Computed values

| crystal | symmetry | theory | bulk modulus [GPa] | lab value |
|---|---|---|---|---|
| Ni5Si2 | Cccm, no. 66 | DFT-r2SCAN | 220 | - |
| zirconium thallium carbide (Zr2TlC) | P6_3/mmc, no. 194 | DFT-r2SCAN | 126 | - |
| Ba2MnZrO6 | Fm-3m | r²SCAN+U | 170 | - |
| CuCr4Se8 | F-43m, no. 216 | DFT-r2SCAN | 58 | - |
| Mg3ZrAg2 | P4/mmm, no. 123 | DFT-r2SCAN | 70 | - |
| La3SiN | Pnma | r²SCAN+rVV10 | 75 | - |
| Ti | Ibam | DFT-r2SCAN | 112 | Ti (P63/mmc): bulk modulus 110 GPa (polycrystal, 99.0% Ti, annealed bar) |
| β-LiPb | Pm-3m | DFT-r2SCAN | 36 | - |
| Ba2AgAu3Ga4 | P-4m2, no. 115 | DFT-r2SCAN | 67 | - |
| Zr2Ta3W | R-3m, no. 166 | DFT-r2SCAN | 170 | - |
| Ba3In2Si3 | Cmcm, no. 63 | DFT-r2SCAN | 34 | - |
| Ce3Ni6Si2 | Im-3m, no. 229 | DFT-r2SCAN | 107 | - |